Computed values

Si₃N₄/Al₀.₂₅Ga₀.₇₅N (polar faces), N atom (bonded to 3 Si at 1.61 to 1.73 Å; 3.4 Å from the defect's centre; 5.6 Å into the amorphous Si3N4 from the interface at the N face (000-1) of Al0.25Ga0.75N) at an N vacancy (charge 0; spin moment 1 μB; 3.4 Å into the amorphous Si3N4 from the interface at the metal face (0001) of Al0.25Ga0.75N) in a stack by PBEsol ΔSCF on HSE06 geometries (remark: atoms' shifts narrowly missed their lab check; one small model of the interface; the mean of any spin-split line; includes this model's interface dipole) => core-level N 1s binding-energy shift (relative to the mean line inside the Al0.25Ga0.75N without the defect) -0.16 eV